| formula | method | electron barrier from the first layer into the second [eV] | hole barrier from the first layer into the second [eV] | computed first layer's gap [eV] | computed second layer's gap [eV] |
|---|---|---|---|---|---|
| Mg$_{0.75}$Cd$_{0.25}$Se/MgTe$_{0.5625}$S$_{0.4375}$ heterostructure grown on Cd$_{0.6875}$Mg$_{0.3125}$Se(001) | HSE06 + spin-orbit coupling | 0.668 | -0.619 | 2.80 | 2.84 |
| magnesium sulfide/zinc selenide heterostructure grown on ZnSe(001) | HSE06 + spin-orbit coupling | -0.574 | -1.64 | 4.54 | 2.32 |